| Crystal | Space group | Functional | Result |
|---|---|---|---|
| monoclinic Au-Zn-Ga compound Au₆ZnGa₂ | #12 | r2SCAN meta-GGA | mean net atomic charge of Au from Bader analysis -0.37 e; mean net atomic charge of Zn from Bader analysis 0.66 e; mean net atomic charge of Ga from Bader analysis 0.77 e |
| monoclinic C₈H₈N₂Br₂ | #12 | r²SCAN+rVV10 | mean net atomic charge of C from Bader analysis 0.28 e; mean net atomic charge of H from Bader analysis 0.06 e; mean net atomic charge of N from Bader analysis -1.27 e; mean net atomic charge of Br from Bader analysis -0.11 e |
| monoclinic LaAl₃O₆ (lanthanum aluminum oxide) | #15 | r2SCAN meta-GGA | mean net atomic charge of La from Bader analysis 2.22 e; mean net atomic charge of Al from Bader analysis 2.56 e; mean net atomic charge of O from Bader analysis -1.65 e |
| SrLaAgS3 | Cmcm | r²SCAN+rVV10 | mean net atomic charge of Ag from Bader analysis 0.20 e; mean net atomic charge of Sr from Bader analysis 1.57 e; mean net atomic charge of La from Bader analysis 1.88 e; mean net atomic charge of S from Bader analysis -1.21 e |